Relaxed structures from a DFT study of Sb on S's site at the intrinsic stacking fault on (111) in ZnS (F-43m)

They can include metastable forms and reference structures, such as a clean host or a free molecule. Learned potentials proposed many of the starting structures, and made any amorphous part.

A guest at one site (S95SbZn96, charge -1), relaxed in r2SCAN:
192
Lattice="11.4345 -6.6017 0 0 13.2034 0 0 0 24.9151" pbc="T T T"
S 5.704 -3.293 2.312
S 9.525 -3.301 2.311
S 0 0 2.308
S 3.814 0.003 2.31
S 7.623 0 2.327
S 1.91 3.301 2.311
S 5.731 3.308 2.312
S 9.531 3.297 2.31
S 0 6.585 2.312
S 3.812 6.601 2.327
S 7.621 6.604 2.31
S 1.905 9.899 2.31
Zn 7.611 -4.394 3.079
Zn 1.908 -1.102 3.087
Zn 5.714 -1.097 3.109
Zn 9.528 -1.106 3.109
Zn 0 2.203 3.087
Zn 3.825 2.208 3.079
Zn 7.629 2.202 3.109
Zn 1.907 5.496 3.109
Zn 5.722 5.505 3.109
Zn 9.527 5.5 3.087
Zn 0 8.787 3.079
Zn 3.807 8.804 3.109
S 7.597 -4.386 5.396
S 1.907 -1.101 5.406
S 5.71 -1.095 5.435
S 9.528 -1.111 5.435
S 0.001 2.201 5.406
S 3.839 2.216 5.396
S 7.633 2.204 5.435
S 1.907 5.491 5.435
S 5.726 5.507 5.435
S 9.528 5.5 5.405
S 0 8.771 5.396
S 3.803 8.806 5.435
Zn 9.504 -5.487 6.159
Zn 3.801 -2.195 6.227
Zn 7.614 -2.201 6.219
Zn 1.932 1.115 6.159
Zn 5.723 1.108 6.219
Zn 9.533 1.092 6.219
Zn 0.001 4.388 6.228
Zn 3.821 4.401 6.219
Zn 7.635 4.407 6.227
Zn 1.902 7.693 6.219
Zn 5.713 7.709 6.219
Zn 0.001 10.973 6.159
S 9.49 -5.479 8.456
S 7.613 -2.202 8.543
S 1.946 1.122 8.456
S 5.724 1.109 8.542
S 9.535 1.09 8.542
S 3.823 4.401 8.543
S 1.901 7.692 8.543
S 5.713 7.711 8.542
S 0.001 10.957 8.456
S 3.797 -2.193 8.553
S 0.001 4.383 8.554
S 7.639 4.409 8.553
Zn 0 0 9.175
Zn 5.703 -3.293 9.34
Zn 9.519 -3.322 9.341
Zn 3.8 0.018 9.34
Zn 7.624 -0.001 9.325
Zn 1.916 3.28 9.34
Zn 5.732 3.309 9.339
Zn 9.552 3.301 9.34
Zn 0.001 6.585 9.34
Zn 3.812 6.601 9.324
Zn 7.636 6.62 9.34
Zn 1.883 9.903 9.34
S 5.696 -3.289 11.676
S 9.474 -3.238 11.672
Sb 0.001 -0.002 11.658
S 3.895 0.016 11.672
S 7.624 -0.001 11.658
S 9.502 3.22 11.671
S 5.74 3.313 11.676
S 1.962 3.364 11.672
S 0.001 6.575 11.676
S 3.812 6.601 11.658
S 7.541 6.617 11.671
S 1.934 9.822 11.672
Zn 3.778 -2.181 12.443
Zn 0.001 4.36 12.443
Zn 7.658 4.421 12.443
Zn 9.417 -5.438 12.504
Zn 7.586 -2.174 12.455
Zn 5.76 1.118 12.455
Zn 9.525 1.053 12.455
Zn 2.019 1.165 12.504
Zn 3.85 4.428 12.455
Zn 1.911 7.655 12.455
Zn 5.676 7.72 12.456
Zn 0 10.871 12.504
S 3.801 -2.195 14.798
S 7.611 -2.193 14.802
S 5.73 1.107 14.802
S 9.528 1.086 14.802
S 0 4.389 14.798
S 3.824 4.409 14.802
S 7.634 4.407 14.798
S 1.907 7.688 14.802
S 5.705 7.708 14.802
S 9.485 -5.476 14.864
S 1.951 1.126 14.864
S 0 10.952 14.864
Zn 0.001 0 15.501
Zn 5.705 -3.294 15.566
Zn 9.519 -3.287 15.592
Zn 3.83 0.002 15.591
Zn 7.623 -0.001 15.577
Zn 1.917 3.315 15.591
Zn 5.73 3.308 15.566
Zn 9.522 3.284 15.591
Zn 0 6.588 15.566
Zn 3.812 6.602 15.577
Zn 7.606 6.603 15.591
Zn 1.913 9.886 15.592
S 5.719 -3.302 17.911
S 9.528 -3.289 17.93
S 0 0 17.883
S 3.822 -0.005 17.93
S 7.623 0 17.918
S 1.907 3.313 17.93
S 5.716 3.3 17.911
S 9.519 3.294 17.93
S 0 6.603 17.911
S 3.812 6.602 17.918
S 7.613 6.596 17.93
S 1.916 9.896 17.931
Zn 7.624 -4.402 18.681
Zn 1.897 -1.095 18.67
Zn 5.724 -1.106 18.691
Zn 9.531 -1.092 18.691
Zn 0 2.19 18.67
Zn 3.811 2.2 18.681
Zn 7.615 2.198 18.691
Zn 1.904 5.51 18.691
Zn 5.711 5.495 18.691
Zn 9.538 5.506 18.669
Zn 0 8.803 18.681
Zn 3.82 8.8 18.691
S 7.622 -4.401 21.022
S 1.904 -1.099 21.012
S 5.72 -1.102 21.027
S 9.529 -1.098 21.027
S 0 2.198 21.012
S 3.813 2.201 21.022
S 7.621 2.199 21.027
S 1.906 5.504 21.027
S 5.715 5.5 21.027
S 9.531 5.503 21.012
S 0 8.801 21.022
S 3.814 8.801 21.027
Zn 9.53 -5.502 21.787
Zn 3.808 -2.199 21.787
Zn 7.625 -2.202 21.797
Zn 1.905 1.1 21.787
Zn 5.716 1.099 21.797
Zn 9.529 1.102 21.797
Zn 0 4.397 21.787
Zn 3.81 4.4 21.797
Zn 7.627 4.403 21.786
Zn 1.906 7.704 21.797
Zn 5.719 7.701 21.797
Zn 0 11.004 21.787
S 9.528 -5.501 24.121
S 3.808 -2.198 24.12
S 7.621 -2.2 24.13
S 1.907 1.1 24.121
S 5.72 1.101 24.13
S 9.529 1.097 24.13
S 0 4.396 24.12
S 3.814 4.402 24.13
S 7.627 4.403 24.12
S 1.906 7.699 24.13
S 5.715 7.703 24.13
S 0 11.002 24.121
Zn 5.711 -3.297 24.9
Zn 9.528 -3.301 24.899
Zn 0 0 24.896
Zn 3.812 0.001 24.899
Zn 7.623 0 24.912
Zn 1.907 3.3 24.899
Zn 5.724 3.304 24.9
Zn 9.53 3.3 24.899
Zn 0 6.594 24.9
Zn 3.812 6.601 24.912
Zn 7.623 6.602 24.899
Zn 1.905 9.902 24.899

A guest at one site (S95SbZn96, charge -1), relaxed in r2SCAN:
192
Lattice="11.4345 -6.6017 0 0 13.2034 0 0 0 24.9151" pbc="T T T"
S 5.716 -3.301 2.319
S 9.529 -3.301 2.327
S 0 0 2.322
S 3.812 0 2.322
S 7.623 0.002 2.319
S 1.906 3.301 2.322
S 5.718 3.301 2.327
S 9.531 3.301 2.319
S -0.001 6.6 2.319
S 3.813 6.6 2.319
S 7.624 6.603 2.319
S 1.906 9.903 2.327
Zn 7.62 -4.4 3.097
Zn 1.906 -1.099 3.099
Zn 5.718 -1.101 3.098
Zn 9.526 -1.098 3.097
Zn 0.001 2.2 3.099
Zn 3.811 2.2 3.099
Zn 7.626 2.202 3.097
Zn 1.906 5.502 3.098
Zn 5.72 5.503 3.097
Zn 9.528 5.501 3.098
Zn 0 8.799 3.097
Zn 3.812 8.799 3.097
S 7.617 -4.397 5.425
S 5.717 -1.1 5.427
S 9.522 -1.097 5.425
S -0.001 2.201 5.425
S 3.813 2.201 5.425
S 7.63 2.205 5.425
S 1.906 5.501 5.427
S 5.725 5.505 5.425
S 9.53 5.502 5.427
S 0.001 8.794 5.425
S 3.811 8.794 5.425
S 1.906 12.102 5.425
Zn 9.523 -5.496 6.2
Zn 7.621 -2.199 6.217
Zn 11.427 -2.197 6.199
Zn 1.906 1.1 6.207
Zn 5.724 1.105 6.2
Zn 9.529 1.1 6.217
Zn 3.82 4.404 6.2
Zn 7.626 4.402 6.217
Zn 1.906 7.7 6.217
Zn 5.718 7.702 6.217
Zn 0.002 10.995 6.2
Zn 3.811 10.995 6.199
S 9.513 -5.493 8.519
S 7.625 -2.201 8.543
S 11.42 -2.191 8.519
S 1.906 1.1 8.524
S 5.733 1.109 8.52
S 9.529 1.1 8.541
S 3.827 4.41 8.52
S 7.623 4.4 8.543
S 1.906 7.703 8.543
S 5.718 7.702 8.541
S 0 10.985 8.52
S 3.813 10.985 8.519
Zn 5.719 -3.301 9.335
Zn 9.533 -3.303 9.34
Zn 3.833 -0.013 9.28
Zn 7.624 -0.001 9.335
Zn 1.906 3.326 9.28
Zn 5.715 3.299 9.34
Zn 9.528 3.301 9.335
Zn 0.001 6.603 9.335
Zn 3.811 6.602 9.335
Zn 7.623 6.601 9.335
Zn 11.414 6.59 9.28
Zn 1.906 9.906 9.34
S 3.85 -0.021 11.581
S 1.906 3.345 11.581
S 11.397 6.58 11.581
S 5.725 -3.302 11.661
S 9.543 -3.309 11.67
S 7.629 -0.006 11.662
S 5.704 3.293 11.67
S 9.521 3.3 11.662
S 0.003 6.61 11.662
S 3.809 6.61 11.662
S 7.618 6.596 11.662
S 1.906 9.919 11.67
Zn 1.905 1.1 12.313
Zn 9.529 1.101 12.449
Zn 5.718 7.702 12.449
Zn 3.821 -2.179 12.462
Zn 7.635 -2.207 12.454
Zn 5.704 1.081 12.462
Zn 0.023 4.399 12.461
Zn 3.789 4.4 12.462
Zn 7.611 4.394 12.454
Zn 11.426 4.421 12.462
Zn 1.906 7.716 12.454
Zn 9.543 7.684 12.462
S 7.646 -2.214 14.789
S 11.409 -2.12 14.792
Sb 1.905 1.1 14.797
S 5.799 1.082 14.793
S 9.529 1.1 14.783
S 11.377 4.339 14.793
S 7.6 4.387 14.79
S 3.836 4.482 14.793
S 1.906 7.729 14.79
S 5.718 7.702 14.782
S 9.447 7.684 14.792
S 3.868 10.941 14.793
Zn 5.758 -3.325 15.571
Zn 9.564 -3.321 15.551
Zn 3.925 -0.066 15.631
Zn 7.664 -0.023 15.571
Zn 5.682 3.281 15.551
Zn 9.488 3.276 15.571
Zn 1.905 3.433 15.63
Zn 11.32 6.536 15.631
Zn -0.001 6.65 15.571
Zn 3.813 6.65 15.571
Zn 7.582 6.578 15.571
Zn 1.905 9.942 15.551
S 5.738 -3.307 17.914
S 9.541 -3.308 17.899
S 7.639 -0.014 17.915
S 5.705 3.294 17.9
S 9.508 3.295 17.915
S 0.005 6.623 17.915
S 3.807 6.622 17.915
S 7.608 6.587 17.915
S 1.906 9.916 17.9
S 3.863 -0.03 17.987
S 1.906 3.36 17.987
S 11.383 6.572 17.988
Zn 1.906 -1.085 18.674
Zn 5.752 -1.12 18.726
Zn 9.548 -1.109 18.673
Zn 0.013 2.193 18.673
Zn 3.798 2.193 18.673
Zn 7.606 2.189 18.674
Zn 11.433 2.221 18.674
Zn 1.906 5.541 18.726
Zn 5.699 5.493 18.673
Zn 9.494 5.481 18.727
Zn 3.814 8.823 18.673
Zn 7.64 8.79 18.673
S 1.906 -1.101 21.029
S 9.538 -1.103 21.019
S -0.001 2.201 21.029
S 3.813 2.201 21.029
S 7.616 2.195 21.019
S 11.433 2.209 21.019
S 5.709 5.498 21.019
S 3.813 8.811 21.019
S 7.63 8.796 21.019
S 5.738 -1.112 21.06
S 1.906 5.525 21.06
S 9.509 5.49 21.061
Zn 9.533 -5.504 21.797
Zn 3.812 -2.196 21.796
Zn 7.644 -2.213 21.804
Zn 1.906 1.1 21.792
Zn 5.713 1.098 21.796
Zn 9.529 1.1 21.782
Zn 0.005 4.399 21.796
Zn 3.807 4.398 21.796
Zn 7.603 4.389 21.804
Zn 1.906 7.726 21.804
Zn 5.718 7.702 21.782
Zn 0 11.008 21.797
S 9.529 -5.502 24.136
S 3.812 -2.201 24.135
S 7.631 -2.205 24.139
S 1.906 1.1 24.133
S 5.717 1.1 24.135
S 9.529 1.1 24.123
S 0 4.401 24.135
S 3.812 4.401 24.135
S 7.616 4.397 24.14
S 1.906 7.71 24.14
S 5.718 7.702 24.123
S 0 11.003 24.136
Zn 5.719 -3.302 24.9
Zn 9.534 -3.304 24.911
Zn 0.001 0 24.904
Zn 3.811 0 24.904
Zn 7.625 0 24.9
Zn 1.906 3.3 24.904
Zn 5.712 3.298 24.911
Zn 9.528 3.3 24.9
Zn 0 6.603 24.9
Zn 3.813 6.603 24.9
Zn 7.622 6.601 24.9
Zn 1.906 9.908 24.911

A guest at one site (S95SbZn96, charge -1), relaxed in r2SCAN:
192
Lattice="11.4345 -6.6017 0 0 13.2034 0 0 0 24.9151" pbc="T T T"
S 5.71 -3.297 2.321
S 9.503 -3.285 2.285
S -0.001 0 2.298
S 3.813 0 2.298
S 7.617 0.005 2.321
S 1.906 3.302 2.298
S 5.744 3.316 2.285
S 9.537 3.304 2.321
S -0.001 6.594 2.321
S 3.813 6.594 2.321
S 7.63 6.607 2.321
S 1.906 9.873 2.285
Zn 7.619 -4.395 3.107
Zn 11.408 -4.386 3.052
Zn 5.709 -1.095 3.113
Zn 9.521 -1.1 3.107
Zn 3.838 2.216 3.052
Zn 7.628 2.207 3.107
Zn 1.906 5.492 3.113
Zn 5.725 5.502 3.107
Zn 9.537 5.506 3.113
Zn 0.004 8.796 3.107
Zn 3.808 8.796 3.107
Zn 1.906 12.073 3.052
S 7.62 -4.396 5.43
S 11.393 -4.377 5.351
S 5.712 -1.097 5.439
S 9.523 -1.1 5.43
S 3.853 2.225 5.351
S 7.626 2.206 5.43
S 1.906 5.496 5.439
S 5.723 5.502 5.43
S 9.534 5.505 5.439
S 0.003 8.797 5.43
S 3.809 8.797 5.43
S 1.906 12.055 5.351
Zn 1.906 1.1 6.058
Zn 9.541 -5.493 6.225
Zn 3.799 -2.194 6.225
Zn 7.618 -2.198 6.223
Zn 5.706 1.108 6.225
Zn 9.529 1.1 6.207
Zn -0.001 4.387 6.225
Zn 3.813 4.387 6.225
Zn 7.628 4.404 6.223
Zn 1.906 7.696 6.223
Zn 5.717 7.702 6.207
Zn 0.013 11.009 6.225
Sb 1.906 1.1 8.537
S 9.529 1.1 8.537
S 5.717 7.702 8.537
S 7.639 -2.21 8.556
S 11.399 -2.125 8.553
S 5.801 1.094 8.553
S 11.387 4.332 8.553
S 7.608 4.392 8.556
S 3.848 4.477 8.553
S 1.906 7.72 8.556
S 9.446 7.696 8.553
S 3.859 10.934 8.553
Zn 9.554 -3.315 9.33
Zn 7.664 -0.015 9.333
Zn 11.428 0.043 9.333
Zn 5.693 3.287 9.33
Zn 9.495 3.273 9.333
Zn 3.819 6.645 9.333
Zn 7.583 6.586 9.333
Zn 1.906 9.932 9.33
Zn 5.751 9.875 9.333
Zn 3.927 -0.066 9.371
Zn 1.906 3.434 9.371
Zn 11.32 6.535 9.371
S 5.728 -3.308 11.681
S 9.537 -3.305 11.682
S 3.857 -0.026 11.736
S 7.635 -0.005 11.681
S 5.71 3.297 11.682
S 9.519 3.294 11.681
S 1.906 3.353 11.736
S -0.001 6.614 11.681
S 3.813 6.614 11.681
S 7.612 6.596 11.681
S 11.39 6.576 11.736
S 1.906 9.912 11.682
Zn 1.906 1.1 12.378
Zn 7.632 -2.206 12.451
Zn 11.428 -2.186 12.475
Zn 5.734 1.099 12.475
Zn 9.529 1.1 12.459
Zn 3.818 4.416 12.475
Zn 7.614 4.396 12.452
Zn 11.425 4.388 12.475
Zn 1.906 7.713 12.452
Zn 5.718 7.702 12.459
Zn 9.513 7.701 12.475
Zn 3.821 10.99 12.475
S 9.52 -5.495 14.818
S 7.621 -2.199 14.8
S 11.425 -2.195 14.818
S 1.906 1.1 14.766
S 5.727 1.107 14.818
S 9.529 1.1 14.804
S 3.822 4.406 14.818
S 7.626 4.403 14.8
S 1.906 7.699 14.8
S 5.718 7.702 14.803
S 0.001 10.992 14.818
S 3.811 10.992 14.818
Zn 5.72 -3.303 15.576
Zn 9.522 -3.296 15.582
Zn 0.009 0.005 15.551
Zn 3.804 0.005 15.551
Zn 7.626 -0.001 15.576
Zn 1.906 3.292 15.551
Zn 5.725 3.305 15.582
Zn 9.526 3.299 15.576
Zn 0 6.605 15.576
Zn 3.812 6.605 15.576
Zn 7.62 6.601 15.576
Zn 1.906 9.894 15.582
S 5.719 -3.302 17.913
S 9.527 -3.299 17.918
S 0.002 0.001 17.897
S 3.81 0.001 17.897
S 7.625 0 17.913
S 1.906 3.299 17.897
S 5.72 3.302 17.918
S 9.528 3.3 17.913
S 0 6.604 17.913
S 3.812 6.604 17.913
S 7.622 6.602 17.913
S 1.906 9.9 17.918
Zn 7.622 -4.402 18.686
Zn 1.906 -1.097 18.674
Zn 5.713 -1.097 18.673
Zn 9.529 -1.099 18.686
Zn 0.003 2.199 18.674
Zn 3.809 2.199 18.674
Zn 7.624 2.2 18.686
Zn 11.433 2.201 18.686
Zn 1.906 5.496 18.673
Zn 5.717 5.503 18.686
Zn 9.534 5.504 18.673
Zn 3.813 8.802 18.686
S 7.621 -4.4 21.019
S 1.906 -1.1 21.009
S 5.713 -1.098 21.007
S 9.527 -1.098 21.019
S 0.001 2.201 21.009
S 3.811 2.201 21.009
S 7.626 2.202 21.019
S 1.906 5.497 21.006
S 5.719 5.504 21.019
S 9.533 5.504 21.007
S 0 8.8 21.019
S 3.812 8.8 21.019
Zn 9.529 -5.501 21.787
Zn 3.811 -2.2 21.787
Zn 7.617 -2.197 21.787
Zn 1.906 1.1 21.787
Zn 5.717 1.101 21.787
Zn 9.529 1.1 21.801
Zn 0 4.401 21.787
Zn 3.812 4.401 21.787
Zn 7.63 4.405 21.787
Zn 1.906 7.695 21.787
Zn 5.717 7.702 21.801
Zn 0.001 11.003 21.787
S 9.528 -5.499 24.114
S 7.61 -2.193 24.115
S 11.432 -2.2 24.114
S 1.906 1.1 24.114
S 5.719 1.103 24.114
S 9.529 1.1 24.131
S 3.815 4.401 24.114
S 7.636 4.409 24.114
S 1.906 7.687 24.115
S 5.717 7.702 24.131
S 0.002 11.001 24.114
S 3.81 11.001 24.114
Zn 5.713 -3.299 24.911
Zn 9.517 -3.294 24.882
Zn 3.814 -0.001 24.893
Zn 7.619 0.004 24.911
Zn 1.906 3.303 24.893
Zn 5.73 3.308 24.882
Zn 9.534 3.303 24.911
Zn -0.001 6.597 24.911
Zn 3.813 6.597 24.911
Zn 7.627 6.605 24.911
Zn 11.433 6.601 24.893
Zn 1.906 9.889 24.882

A guest at one site (S95SbZn96, charge -1), relaxed in r2SCAN:
192
Lattice="11.4345 -6.6017 0 0 13.2034 0 0 0 24.9151" pbc="T T T"
Zn 5.737 -3.312 0.001
Zn 5.698 3.289 0.002
Zn 0 6.625 0.001
S 5.725 -3.305 2.337
S 9.529 -3.301 2.333
S 0 0 2.329
S 3.812 0 2.333
S 7.623 0 2.32
S 1.906 3.301 2.333
S 5.71 3.296 2.337
S 9.529 3.301 2.333
S 0 6.61 2.337
S 3.812 6.602 2.32
S 7.624 6.602 2.333
S 1.906 9.903 2.333
Zn 7.629 -4.404 3.109
Zn 1.905 -1.1 3.102
Zn 5.719 -1.1 3.097
Zn 9.528 -1.099 3.097
Zn 0 2.199 3.102
Zn 3.807 2.197 3.109
Zn 7.623 2.199 3.097
Zn 1.907 5.503 3.097
Zn 5.716 5.501 3.097
Zn 9.53 5.502 3.102
Zn 0.001 8.808 3.109
Zn 3.813 8.801 3.097
S 7.624 -4.402 5.441
S 1.906 -1.1 5.435
S 5.719 -1.099 5.431
S 9.527 -1.1 5.431
S 0.001 2.2 5.435
S 3.811 2.2 5.441
S 7.625 2.199 5.431
S 1.908 5.501 5.431
S 5.717 5.503 5.431
S 9.53 5.502 5.435
S 0.001 8.803 5.441
S 3.811 8.8 5.431
Zn 9.53 -5.502 6.215
Zn 3.814 -2.202 6.204
Zn 7.622 -2.199 6.211
Zn 1.905 1.099 6.214
Zn 5.72 1.101 6.211
Zn 9.529 1.098 6.211
Zn 0.001 4.403 6.204
Zn 3.814 4.403 6.211
Zn 7.622 4.4 6.204
Zn 1.907 7.7 6.211
Zn 5.716 7.703 6.211
Zn 0.001 11.004 6.214
S 9.528 -5.501 8.541
S 3.816 -2.203 8.531
S 7.62 -2.198 8.539
S 1.908 1.101 8.541
S 5.723 1.102 8.539
S 9.529 1.095 8.539
S 0.001 4.405 8.531
S 3.816 4.404 8.539
S 7.62 4.399 8.531
S 1.907 7.697 8.539
S 5.714 7.704 8.539
S 0.001 11.001 8.541
Zn 5.718 -3.301 9.332
Zn 9.53 -3.294 9.317
Zn 0.001 0 9.329
Zn 3.818 -0.004 9.316
Zn 7.624 0 9.334
Zn 1.907 3.308 9.317
Zn 5.718 3.301 9.333
Zn 9.524 3.297 9.317
Zn 0.001 6.601 9.332
Zn 3.812 6.601 9.334
Zn 7.618 6.598 9.317
Zn 1.913 9.899 9.316
S 9.53 -3.284 11.641
S 3.828 -0.009 11.64
S 1.906 3.318 11.641
S 9.515 3.292 11.641
S 7.609 6.592 11.641
S 1.922 9.894 11.64
S 5.72 -3.302 11.662
S 0.001 0 11.651
S 7.624 0 11.662
S 5.717 3.3 11.662
S 0.001 6.603 11.662
S 3.813 6.601 11.662
Zn 9.508 -5.489 12.408
Zn 1.929 1.113 12.407
Zn 0.001 10.977 12.408
Zn 3.813 -2.201 12.458
Zn 7.625 -2.201 12.457
Zn 5.718 1.1 12.457
Zn 9.529 1.1 12.457
Zn 0.001 4.401 12.459
Zn 3.812 4.401 12.457
Zn 7.624 4.401 12.459
Zn 1.907 7.702 12.457
Zn 5.719 7.701 12.457
S 9.489 -5.478 14.711
S 1.948 1.124 14.71
S 0.001 10.955 14.71
S 3.81 -2.199 14.787
S 7.622 -2.199 14.783
S 5.72 1.101 14.783
S 9.529 1.097 14.783
S 0.001 4.397 14.787
S 3.814 4.402 14.783
S 7.627 4.402 14.787
S 1.907 7.699 14.783
S 5.716 7.703 14.783
Zn 0.002 -0.001 15.43
Zn 5.716 -3.3 15.571
Zn 9.531 -3.314 15.58
Zn 3.8 0.004 15.58
Zn 7.624 0 15.565
Zn 1.905 3.288 15.58
Zn 5.72 3.302 15.572
Zn 9.54 3.308 15.58
Zn 0.001 6.599 15.571
Zn 3.812 6.601 15.565
Zn 7.636 6.606 15.58
Zn 1.896 9.91 15.58
S 5.736 -3.311 17.903
S 9.497 -3.224 17.907
Sb 0 -0.001 17.909
S 3.895 -0.011 17.907
S 7.624 0 17.895
S 9.479 3.235 17.907
S 5.7 3.29 17.903
S 1.938 3.377 17.907
S 0.001 6.622 17.903
S 3.812 6.602 17.895
S 7.541 6.591 17.907
S 1.956 9.837 17.907
Zn 7.65 -4.417 18.67
Zn 2.023 -1.167 18.733
Zn 5.758 -1.12 18.683
Zn 9.526 -1.056 18.683
Zn 3.786 2.185 18.67
Zn 7.587 2.175 18.683
Zn 0 2.334 18.733
Zn 9.412 5.434 18.734
Zn 1.91 5.546 18.683
Zn 5.677 5.481 18.683
Zn 0 8.832 18.67
Zn 3.849 8.777 18.682
S 7.633 -4.407 21.016
S 5.733 -1.114 21.027
S 9.534 -1.08 21.027
S 3.802 2.194 21.016
S 7.604 2.194 21.027
S 1.902 5.521 21.027
S 5.702 5.487 21.027
S 0 8.814 21.016
S 3.831 8.796 21.027
S 1.957 -1.13 21.094
S 0 2.26 21.094
S 9.478 5.472 21.095
Zn 9.543 -5.51 21.783
Zn 3.845 -2.22 21.838
Zn 7.641 -2.208 21.787
Zn 1.892 1.092 21.783
Zn 5.702 1.088 21.787
Zn 9.526 1.119 21.787
Zn 0 4.439 21.838
Zn 3.794 4.394 21.788
Zn 7.59 4.382 21.838
Zn 1.909 7.721 21.787
Zn 5.732 7.69 21.787
Zn 0 11.019 21.783
S 9.528 -5.501 24.14
S 7.632 -2.203 24.132
S 1.907 1.101 24.139
S 5.711 1.095 24.132
S 9.527 1.109 24.133
S 3.804 4.398 24.132
S 1.908 7.711 24.132
S 5.724 7.696 24.132
S 0 11.002 24.14
S 3.832 -2.212 24.172
S 0 4.424 24.172
S 7.603 4.39 24.172
Zn 9.533 -3.304 24.908
Zn 0 0 24.903
Zn 3.807 -0.002 24.908
Zn 7.623 0 24.895
Zn 1.902 3.298 24.908
Zn 9.53 3.306 24.909
Zn 3.812 6.602 24.895
Zn 7.628 6.6 24.908
Zn 1.905 9.908 24.908
